Simulation summary

Calculations on Y2ScGe2 (P4/mbm) with SevenNet-0 (machine-learned potential) (remark: without LO-TO splitting) yield a highest-frequency Γ mode without LO–TO splitting of 159 1/cm.
Calculations on W2P3 (C2/m) with DFT (PBEsol) (remark: without LO-TO splitting) yield a highest-frequency Γ mode without LO–TO splitting of 486 1/cm.
With DFT (PBEsol), we obtain for monoclinic Cu6Zn5Ge (P2/m) (remark: without LO-TO splitting) a highest-frequency Γ mode without LO–TO splitting of 225 1/cm.
Calculations on trigonal ordered BaCd0.5Zn0.5OS (P3m1) with DFT (PBEsol) (remark: without LO-TO splitting) yield a highest-frequency Γ mode without LO–TO splitting of 574 1/cm.
With PET-OMat-S (machine-learned potential), we obtain for tetragonal NbNi2Al3 (P4/mmm) (remark: without LO-TO splitting) a highest-frequency Γ mode without LO–TO splitting of 346 1/cm.
With r2SCAN meta-GGA, we obtain for hexagonal MnFe2Ni (P-6m2) (remark: doubtful; without LO-TO splitting) a highest-frequency Γ mode without LO–TO splitting of 265 1/cm.
Calculations on Sr2Ca4La (P3m1) with MACE-MPA-0 (machine-learned potential) (remark: without LO-TO splitting) yield a highest-frequency Γ mode without LO–TO splitting of 132 1/cm.
Calculations on Ag2CrGaF8 (Cmmm) with PET-OMat-S (machine-learned potential) (remark: without LO-TO splitting) yield a highest-frequency Γ mode without LO–TO splitting of 531 1/cm.
With SevenNet-0+D3(BJ) (machine-learned potential), we obtain for monoclinic Bi3InSb2Te9 (Cm) (remark: without LO-TO splitting) a highest-frequency Γ mode without LO–TO splitting of 152 1/cm.
Calculations on orthorhombic YSc4Hf (Amm2) with DFT (PBEsol) (remark: without LO-TO splitting) yield a highest-frequency Γ mode without LO–TO splitting of 216 1/cm.
With DFT (PBEsol), we obtain for MoRh3Zn2 (P4/mmm) (remark: without LO-TO splitting) a highest-frequency Γ mode without LO–TO splitting of 252 1/cm.
With EAM (force field), we obtain for monoclinic Fe3Ni7 (C2/m) (remark: without LO-TO splitting) a highest-frequency Γ mode without LO–TO splitting of 445 1/cm.
Calculations on trigonal ordered Ba0.5Sr0.5PtGa (P-3m1) with DFT (PBEsol) (remark: without LO-TO splitting) yield a highest-frequency Γ mode without LO–TO splitting of 198 1/cm.
With MACE-MPA-0 (machine-learned potential), we obtain for cubic TiCrMnAl (F-43m) (remark: without LO-TO splitting) a highest-frequency Γ mode without LO–TO splitting of 332 1/cm.
With SevenNet-0 (machine-learned potential), we obtain for tetragonal TiNi8 (I4/mmm) (remark: without LO-TO splitting) a highest-frequency Γ mode without LO–TO splitting of 268 1/cm.
Calculations on tetragonal Mg3AuAg2 (P4/mmm) with EAM (force field) (remark: without LO-TO splitting) yield a highest-frequency Γ mode without LO–TO splitting of 280 1/cm.
Calculations on rhombohedral ordered Ba0.5Sr0.5Te (R3m) with PET-MAD-S 1.6 (machine-learned potential) (remark: without LO-TO splitting) yield a highest-frequency Γ mode without LO–TO splitting of 145 1/cm.
With MACE-MPA-0 (machine-learned potential), we obtain for tetragonal VMoRu (P4/nmm) (remark: without LO-TO splitting) a highest-frequency Γ mode without LO–TO splitting of 269 1/cm.
With PET-MAD-S 1.6 (machine-learned potential), we obtain for tetragonal Ba2TaS2Se2 (I4/mmm) (remark: without LO-TO splitting) a highest-frequency Γ mode without LO–TO splitting of 349 1/cm.
Calculations on Sc2Cu2Sn (Cmmm) with SevenNet-0 (machine-learned potential) (remark: without LO-TO splitting) yield a highest-frequency Γ mode without LO–TO splitting of 208 1/cm.
With SevenNet-0 (machine-learned potential), we obtain for cubic RuFeRhGa (F-43m) (remark: without LO-TO splitting) a highest-frequency Γ mode without LO–TO splitting of 220 1/cm.
Calculations on tetragonal TaNi2Al3 (P4/mmm) with PET-OMat-S (machine-learned potential) (remark: without LO-TO splitting) yield a highest-frequency Γ mode without LO–TO splitting of 342 1/cm.
With DFT (PBEsol), we obtain for rhombohedral Ca4Pt3Ag (R-3m) (remark: without LO-TO splitting) a highest-frequency Γ mode without LO–TO splitting of 226 1/cm.
With DFT (PBEsol), we obtain for orthorhombic InNiO3 (Pnma) (remark: doubtful; without LO-TO splitting) a highest-frequency Γ mode without LO–TO splitting of 597 1/cm.
Calculations on orthorhombic Nb8Ge (Fmmm) with DFT (PBEsol) (remark: without LO-TO splitting) yield a highest-frequency Γ mode without LO–TO splitting of 229 1/cm.
Calculations on monoclinic V2Ti2O7 (C2/m) with PET-OMat-S (machine-learned potential) (remark: without LO-TO splitting) yield a highest-frequency Γ mode without LO–TO splitting of 873 1/cm.
Calculations on monoclinic NiVO4 (C2/c) with DFT (PBEsol) (remark: without LO-TO splitting) yield a highest-frequency Γ mode without LO–TO splitting of 902 1/cm.
Calculations on tetragonal SrCoNiP2 (I-4m2) with MACE-MPA-0 (machine-learned potential) (remark: without LO-TO splitting) yield a highest-frequency Γ mode without LO–TO splitting of 316 1/cm.
Calculations on tetragonal YZr4Ru5 (P4/mmm) with MACE-MPA-0 (machine-learned potential) (remark: without LO-TO splitting) yield a highest-frequency Γ mode without LO–TO splitting of 245 1/cm.
With SevenNet-0 (machine-learned potential), we obtain for Au5Cu4 (I4/mmm) (remark: without LO-TO splitting) a highest-frequency Γ mode without LO–TO splitting of 155 1/cm.
With PET-OMAD-S (machine-learned potential), we obtain for orthorhombic ZrSbSe (Immm) (remark: without LO-TO splitting) a highest-frequency Γ mode without LO–TO splitting of 252 1/cm.
With DFT (PBEsol), we obtain for orthorhombic BaZnInGa2 (Imm2) (remark: without LO-TO splitting) a highest-frequency Γ mode without LO–TO splitting of 191 1/cm.